At the r2SCAN+U, harmonic level, NiBeF$_6$ in R$\bar{3}$ shows a lowest optical phonon frequency at Γ from r2SCAN+U (negative if imaginary) of 170 cm⁻¹, a r2SCAN+U wavenumber of the highest optical mode at Γ excluding the non-analytical term of 644 cm⁻¹, a lowest phonon frequency at cell-doubling wave vectors (r2SCAN+U, negative if imaginary) of 125 cm⁻¹, a lowest phonon frequency ω$_{min}$ in r2SCAN+U (negative if imaginary, otherwise set to 0) of 0 cm⁻¹, a highest lattice vibrational frequency from r2SCAN with a Hubbard U correction of 713 cm⁻¹ and an average phonon frequency (r2SCAN+U) of 361 cm⁻¹. At the harmonic phonons (r2SCAN+U, with PBEsol+U's Born charges) level, Cr$_2$Li$_9$F$_{15}$ in P$\bar{3}$ shows a lowest optical phonon frequency at Γ from r2SCAN+U (negative if imaginary) of 93 cm⁻¹, a r2SCAN+U wavenumber of the highest optical mode at Γ excluding the non-analytical term of 652 cm⁻¹, a lowest phonon frequency at cell-doubling wave vectors (r2SCAN+U, negative if imaginary) of 52 cm⁻¹, a lowest phonon frequency ω$_{min}$ in r2SCAN+U (negative if imaginary, otherwise set to 0) of 0 cm⁻¹, a highest lattice vibrational frequency from r2SCAN with a Hubbard U correction of 659 cm⁻¹ and an average phonon frequency (r2SCAN+U) of 329 cm⁻¹. According to r2SCAN+U, harmonic, Li2NiMnO4 in I-4m2 has a lowest optical phonon frequency at Γ from r2SCAN+U (negative if imaginary) of 124 cm⁻¹, a r2SCAN+U wavenumber of the highest optical mode at Γ excluding the non-analytical term of 538 cm⁻¹, a lowest phonon frequency at cell-doubling wave vectors (r2SCAN+U, negative if imaginary) of 83 cm⁻¹, a lowest phonon frequency ω$_{min}$ in r2SCAN+U (negative if imaginary, otherwise set to 0) of 0 cm⁻¹, a highest lattice vibrational frequency from r2SCAN with a Hubbard U correction of 567 cm⁻¹ and an average phonon frequency (r2SCAN+U) of 365 cm⁻¹. At the harmonic phonons (r2SCAN+U, with PBE+U's Born charges) level, LiNi2FeO4 in I4/mmm shows a lowest optical phonon frequency at Γ from r2SCAN+U (negative if imaginary) of 167 cm⁻¹, a r2SCAN+U wavenumber of the highest optical mode at Γ excluding the non-analytical term of 512 cm⁻¹, a lowest phonon frequency at cell-doubling wave vectors (r2SCAN+U, negative if imaginary) of 130 cm⁻¹, a lowest phonon frequency ω$_{min}$ in r2SCAN+U (negative if imaginary, otherwise set to 0) of 0 cm⁻¹, a highest lattice vibrational frequency from r2SCAN with a Hubbard U correction of 613 cm⁻¹ and an average phonon frequency (r2SCAN+U) of 344 cm⁻¹.